Calculated properties

| Formula | Space group | Case | Functional | Cubic force at classical thermal amplitudes (% of harmonic) | Percentage share of four-phonon interactions in the scattering of heat-conducting phonons | Percentage contribution of tunneling to thermal conductivity |
|---|---|---|---|---|---|---|
| NbCl<sub>4</sub> | C2/m | evaluated at temperature T = 600 K | r²SCAN+rVV10 | 24 | 31 | 15 |
| SnGeTe2 | R3m | at 300 K | r²SCAN+rVV10 | 22 | 15 | 2 |
| CsGdS2 | P63/mmc | at 300 K | r²SCAN+rVV10 | 20 | 10 | 2 |
| laurite (RuS<sub>2</sub>) | - | evaluated at temperature T = 600 K | r²SCAN | 13 | 5 | 2 |
| NdCrS<sub>3</sub> | Pnma | evaluated at temperature T = 600 K | r²SCAN | 22 | 9 | 10 |
| thiospinel MnCr<sub>2</sub>S<sub>4</sub> | - | evaluated at temperature T = 300 K | r²SCAN | 16 | 5 | 2 |
| K<sub>2</sub>Ge(IO<sub>3</sub>)<sub>6</sub> | R-3 | evaluated at temperature T = 600 K | r²SCAN | 22 | 13 | 47 |
| BaSr<sub>2</sub>CaSe<sub>4</sub> | P2/m | evaluated at temperature T = 300 K | r²SCAN+rVV10 | 18 | 11 | 3 |
| chalcopyrite ZnSnAs<sub>2</sub> | - | evaluated at temperature T = 600 K | r²SCAN+rVV10 | 25 | 21 | 3 |
| Ca<sub>2</sub>CuF<sub>6</sub> | Cmce | evaluated at temperature T = 300 K | r²SCAN | 20 | 13 | 16 |
| ordered MgTe<sub>0.5</sub>Se<sub>0.5</sub> | P3m1 | evaluated at temperature T = 300 K | r²SCAN+rVV10 | 23 | 17 | 0.00 |
| Ba<sub>2</sub>FeSbO<sub>6</sub> | Fm-3m | evaluated at temperature T = 300 K | r²SCAN+U | 17 | 7 | 5 |
| KV<sub>5</sub>Se<sub>8</sub> | Cm | evaluated at temperature T = 300 K | r²SCAN | 19 | 11 | 10 |
| EuOF | R-3m | at 600 K | r²SCAN | 23 | 8 | 9 |
| MgFeF<sub>4</sub> | Cmmm | evaluated at temperature T = 300 K | r²SCAN+U | 21 | 13 | 4 |
| CuZn<sub>2</sub>AlSe<sub>4</sub> | I-42m | evaluated at temperature T = 600 K | r²SCAN | 29 | 24 | 5 |
| MnSbO4 | Cmmm | at 300 K | r²SCAN+U | 13 | 6 | 1 |
| CuNi<sub>2</sub>IrO<sub>6</sub> | R3 | evaluated at temperature T = 600 K | r²SCAN+U | 23 | 11 | 9 |
| HoScS<sub>3</sub> | Pnma | evaluated at temperature T = 600 K | r²SCAN | 23 | 22 | 34 |
| Hf2RuPdSb2 | I-42d | at 300 K | r²SCAN | 13 | 3 | 3 |
| Ca2NbN3 | Cmc21 | at 300 K | r²SCAN | 14 | 3 | 2 |
| Ba4PtTi2O10 | Cmce | at 300 K | r²SCAN | 16 | 14 | 21 |
| Ba2SrFe2O6 | I4/mmm | at 300 K | r²SCAN+U | 17 | 4 | 6 |
| Bi<sub>2</sub>MgPtO<sub>6</sub> | P2<sub>1</sub>/c | evaluated at temperature T = 300 K | r²SCAN | 14 | 4 | 10 |
| defect chalcopyrite ZnGa2S4 | I-4 | at 600 K | r²SCAN | 24 | 14 | 2 |
| CuZn2AlS4 | I-42m | at 300 K | r²SCAN | 20 | 13 | 1 |
| SrAl<sub>2</sub>Ge<sub>2</sub>O<sub>8</sub> | P-3 | evaluated at temperature T = 300 K | r²SCAN | 15 | 14 | 5 |
| BaSr<sub>2</sub>AlO<sub>4</sub>F | I4/mcm | evaluated at temperature T = 600 K | r²SCAN | 22 | 18 | 23 |
| AsP3 | Cm | at 300 K | r²SCAN+rVV10 | 15 | 11 | 0.00 |
| wolframite-type manganese tungstate | - | at a temperature of 300 K | r²SCAN+U | 15 | 5 | 5 |
| ZnBe2Se3 | Cc | at 600 K | r²SCAN | 24 | 12 | 2 |
| hexagonal perovskite Ba<sub>3</sub>MgRu<sub>2</sub>O<sub>9</sub> | - | evaluated at temperature T = 600 K | r²SCAN | 23 | 14 | 22 |